First-principles data

cubic Au (space group Fm-3m), isolated [100] nanowire with a diameter of 1.07 nm, made, 21-atom repeat unit, axial transport at 300 K | RPBE on rescaled r2SCAN geometries (remark: not checked against measurements) | ballistic conductance 10.7 G₀ | ballistic conductance per cross-sectional area 0.896 ×10¹⁵ S/m² | ratio to the bulk's ballistic conductance per area 1.07 | ratio to the bulk's conductivity (at the same constant relaxation time) 0.917
cubic CoAl (space group Pm-3m), isolated [111] nanowire with a diameter of 0.42 nm, made, wire stoichiometry Al3Co3, 6 atoms in the 1D unit cell, temperature 300 K, axial current flow | r2SCAN on rescaled PBEsol geometries (remark: not checked against measurements) | ballistic conductance 3.50 G₀ | ballistic conductance per cross-sectional area 1.97 ×10¹⁵ S/m² | ratio to the bulk's ballistic conductance per area 5.19 | ratio to the bulk's conductivity (at the same constant relaxation time) 6.57 | share of the ballistic conductance in the majority spin channel 57 %
hexagonal Ru (space group P6_3/mmc), isolated [2-1-10] nanowire with a diameter of 0.62 nm, made, 6-atom repeat unit, axial transport at 300 K | PBEsol on rescaled r2SCAN geometries (remark: not checked against measurements; functionals differ widely on its moments) | ballistic conductance 5.22 G₀ | ballistic conductance per cross-sectional area 1.36 ×10¹⁵ S/m² | ratio to the bulk's ballistic conductance per area 0.927 | ratio to the bulk's conductivity (at the same constant relaxation time) 0.368 | share of the ballistic conductance in the majority spin channel 40 %
cubic Al3Sc (space group Pm-3m), isolated [100] nanowire with a diameter of 1.3 nm, made, wire stoichiometry Al24Sc8, 32 atoms in the 1D unit cell, temperature 300 K, axial current flow | DFT (r2SCAN) (remark: not checked against measurements) | ballistic conductance (Fermi level shifted by -0.2 eV) 8.91 G₀ | ballistic conductance (Fermi level shifted by -0.1 eV) 7.88 G₀ | ballistic conductance (Fermi level shifted by +0.1 eV) 6.45 G₀ | ballistic conductance (Fermi level shifted by +0.2 eV) 6.96 G₀
tetragonal WSi2 (space group I4/mmm), isolated [100] nanowire with a diameter of 0.57 nm, made, wire stoichiometry W2Si4, 6 atoms in the 1D unit cell, temperature 300 K, axial current flow | PBEsol + non-self-consistent spin-orbit coupling on rescaled r2SCAN geometries (remark: not checked against measurements; partly reconstructed from the ideal cut; very sensitive to the Fermi level) | ballistic conductance (Fermi level shifted by -0.2 eV) 3.12 G₀ | ballistic conductance (Fermi level shifted by -0.1 eV) 2.76 G₀ | ballistic conductance (Fermi level shifted by +0.1 eV) 1.91 G₀ | ballistic conductance (Fermi level shifted by +0.2 eV) 3.68 G₀
cubic IrAl (space group Pm-3m), isolated [111] nanowire with a diameter of 1.33 nm, made, wire stoichiometry Al27Ir27, 54 atoms in the 1D unit cell, temperature 300 K, axial current flow | PBEsol + non-self-consistent spin-orbit coupling on rescaled r2SCAN geometries (remark: not checked against measurements; functionals differ widely on its moments; its moments gain little, and may vanish with more k-points; the k-mesh may miscount a channel) | ballistic conductance 5.09 G₀ | ballistic conductance per cross-sectional area 0.283 ×10¹⁵ S/m² | ratio to the bulk's ballistic conductance per area 0.911 | ratio to the bulk's conductivity (at the same constant relaxation time) 0.281
cubic PtAl (space group P2_13), isolated [110] nanowire with a diameter of 1.5 nm, made, wire stoichiometry Al42Pt42, 84 atoms in the 1D unit cell, temperature 300 K, axial current flow | DFT (r2SCAN) (remark: not checked against measurements; magnetic here, unlike the bulk, perhaps spuriously; functionals differ widely on its moments; the k-mesh may miscount a channel) | ballistic conductance 4.50 G₀ | ballistic conductance per cross-sectional area 0.197 ×10¹⁵ S/m² | ratio to the bulk's ballistic conductance per area 1.01 | ratio to the bulk's conductivity (at the same constant relaxation time) 0.426 | share of the ballistic conductance in the majority spin channel 51 %
cubic RuAl (space group Pm-3m), isolated [100] nanowire with a diameter of 0.95 nm, made, wire stoichiometry Al8Ru8, 16 atoms in the 1D unit cell, temperature 300 K, axial current flow | PBEsol on rescaled r2SCAN geometries (remark: not checked against measurements; functionals differ widely on its moments) | ballistic conductance 12.9 G₀ | ballistic conductance per cross-sectional area 1.41 ×10¹⁵ S/m² | ratio to the bulk's ballistic conductance per area 1.10 | ratio to the bulk's conductivity (at the same constant relaxation time) 0.767 | share of the ballistic conductance in the majority spin channel 46 %